Calculated properties

When an In atom (with a share of the trapped electrons; neighbours O at 2.01, 2.15 and 2.17 Å; nearest metal In at 2.73 Å; 5.79 Å from the defect) at interstitial H (charge -1; as a hydroxyl; nearest metals In at 2.6 Å, In at 2.7 Å, In at 2.8 Å, In at 2.9 Å and In at 3.0 Å) in amorphous In2O3 is calculated with HSE06 on r2SCAN geometries (remark: such values missed their lab check, which had only other elements; a learned potential made the glass; metals trap two of the electrons, and in HSE06 such forms are almost never as stable as charge +1; includes a lasting rearrangement of the glass; the sign means little, as η is near 1), the quadrupole coupling constant C_Q of ¹¹⁵In is 363 MHz and the asymmetry parameter of the nuclear quadrupole interaction is 0.98.